- gas-phase ion-pair formation e⁻ + Htfac → CH3C(O)CHC(CF2)OH⁺ + F⁻ + e⁻, parent molecule: trifluoroacetylacetone (enol): r2SCAN-D4//ωB97X-D3(BJ) (remark: not checked against measurements) thermochemical threshold energy at 0 K 9.47 eV
- single-silanol-terminated (101) surface of α-cristobalite SiO₂ with a hydroxyl density of 4.9 nm⁻², etch step (*O)2SiF2 + MeOH(g) → (*O)SiF2(OCH3) + *OH (MeOH breaking the Si-O back bond; once the site has reacted with 1 HF), 1.63 nm² cell: HSE06-D3(BJ)//r2SCAN+rVV10 with a CCSD(T) cluster correction (remark: r2SCAN+rVV10 missed its lab check on barriers; a higher saddle may lie on the way) activation barrier (from the adsorbed state) 1.45 eV, transition-state energy (relative to the separated reactants) 0.66 eV, reverse barrier 0.68 eV
- LaRh₂P₂ (P4/nmm, No. 129), r2SCAN structure: r2SCAN + SOC + Boltzmann transport with a constant relaxation time (remark: the same calculation in r2SCAN missed its lab check on Hall coefficients for a constant mean free path; so anisotropic that a polycrystal's value can lie far from the mean) ordinary weak-field Hall coefficient at 295 K (negative if electron-like) (field along a) 4.95 ×10⁻¹⁰ m³/C, ordinary weak-field Hall coefficient at 295 K (negative if electron-like) (field along c) 3.89 ×10⁻¹⁰ m³/C, ordinary weak-field Hall coefficient at 295 K (negative if electron-like) (averaged over directions) 4.60 ×10⁻¹⁰ m³/C
- reaction of [Pd(H₂O)₄]²⁺ with C₂O₄²⁻ in water to give [Pd(C₂O₄)(H₂O)₂] and 2 H₂O, ligand, in any protonation state: oxalate: r2SCAN-D4/SMD//B3LYP-D4 with 12 explicit outer waters (remark: the same calculation in ωB97M-V/SMD missed its lab check; the method's mean absolute error on like measurements is 1.9 log units; a structure keeps a stray imaginary mode) log10 of the binding constant at 25 °C 11.3
- a-InGaZnO (In:Ga:Zn = 2:1:2), Zn atom (bonded to 5 O; 2.44 Å from the defect) at an O vacancy holding two H (charge +2; as one H on metal and a hydroxyl; the missing O was bonded to 2 In, 1 Ga and 1 Zn; nearest metals Zn at 1.9 Å, In at 2.2 Å, Ga at 2.4 Å, In at 2.6 Å and Zn at 3.2 Å): HSE06 on r2SCAN geometries (remark: such values missed their lab check; a learned potential made the glass; the sign means little, as η is near 1) quadrupole coupling C_Q of ⁶⁷Zn 4.9 MHz
- the gas-phase dissociation IrOF3⁺ → IrF3 + O⁺: ωB97M-V//ωB97X-D3(BJ) (remark: not checked against measurements) dissociation energy at 0 K 6.02 eV
- a-HfO₂ surface after ligand exchange of 1.7 OH/nm² by Br, starting from 6.7 OH/nm², reaction OH(surface) + 1/2 Br2(g) → Br(surface) + 1/2 O2(g) + 1/2 H2(g), 1.20 nm² cell: HSE06//r2SCAN+rVV10 (remark: not checked against measurements; a rebuilt layer, which a real surface needn't reach; one patch of a glass that a learned potential made) mean reaction energy (from zero up to this coverage) 1.48 eV
- CH₂C(C)CH₂/Ru(10-15): r2SCAN+rVV10//rev-vdW-DF2 (remark: the same calculation in rev-vdW-DF2 missed its lab check) formation energy (against CH4(g) and H2(g)) 2.38 eV
- single Pd atom on a suspended 1T-PtSe₂ monolayer containing a single Pt vacancy: HSE06+rVV10 on r2SCAN+rVV10 geometries (remark: not checked against measurements; may not be converged; a trap on the path costs more to leave; the highest hop lies on one face, not in the crossing) barrier to pass through the sheet from where it lands (from above) 0.19 eV, barrier to pass through the sheet from where it lands (from below) 1.94 eV
- dissociation of an isolated IrF₂Cl molecule into IrFCl and F⁻ upon capture of a free electron: CCSD(T)//ωB97X-D3(BJ) (remark: not checked against measurements) thermochemical threshold energy at 0 K -0.09 eV
- rutile SnO₂, Ti_Sn, charge 0, atom: Sn with 6 O at 2.05 to 2.09 Å, 3.2 Å from the defect: r2SCAN ΔSCF (remark: such values missed their lab check, which had only other elements) core-level Sn 3d binding-energy shift (relative to the perfect crystal) 0.03 eV, initial-state part of the Sn 3d shift (relative to the perfect crystal) 0.07 eV, final-state (screening) part of the Sn 3d shift (relative to the perfect crystal) -0.04 eV
- Cu bulk crystal (Fm-3m), etch reaction Cu(s) + Hhfac(g) + PMe3(g) → Cu(hfac)(PMe3)(g) + 0.5 H2(g): rev-vdW-DF2//r2SCAN+rVV10 (remark: only r2SCAN+rVV10 has a lab check's verdict) overall reaction energy per atom removed -0.07 eV
- wurtzite GaN (P6₃mc, No. 186), Bᵢ: r2SCAN with HSE06 band edges (remark: a lower state may be missing; a charge may not be stable; the host's gap may be too narrow) transition level above valence band (+1/0) 2.87 eV, transition level below conduction band (+1/0) 0.35 eV, transition level above valence band (0/-1) 3.13 eV, transition level below conduction band (0/-1) 0.09 eV
- gaseous CF2CCHC(CF2)OH, 10 Pa in 100 Pa of N2: unimolecular rate theory on PBE0-D3(BJ) (remark: the same calculation in ωB97M-V missed its lab check on main-group rates; faster routes may be missing) log10 of an upper bound on the total one-step unimolecular decomposition rate in s⁻¹ (100 °C) -29.1, log10 of an upper bound on the total one-step unimolecular decomposition rate in s⁻¹ (200 °C) -19.4, log10 of an upper bound on the total one-step unimolecular decomposition rate in s⁻¹ (300 °C) -13.1, log10 of an upper bound on the total one-step unimolecular decomposition rate in s⁻¹ (400 °C) -8.6, temperature at which an upper bound on the total one-step unimolecular decomposition rate reaches 0.01 s⁻¹ 630 °C
- H/Si₀.₅Ge₀.₅(100)-(2×1) (two H per dimer, one on each atom), reaction Si-H* + AsH3 → Si-AsH2* + H2, 1.22 nm² cell: rev-vdW-DF2//r2SCAN+rVV10 (remark: r2SCAN+rVV10 missed its lab check on barriers; one random arrangement of the alloy) activation barrier (from the adsorbed state) 1.89 eV, transition-state energy (relative to the separated reactants) 1.68 eV
- lone Rh adatom on an Ru-doped Rh(111) surface (1/4 of top-layer sites substituted): transition-state theory on RPBE with PBEsol's prefactor (remark: not checked against measurements; the added element's arrangement is assumed) rate per path of hopping in the easiest direction (25 °C) 68000 s⁻¹, rate per path of hopping in the easiest direction (100 °C) 2.3e+06 s⁻¹, rate per path of hopping in the easiest direction (250 °C) 1.2e+08 s⁻¹, rate per path of hopping in the easiest direction (400 °C) 1.1e+09 s⁻¹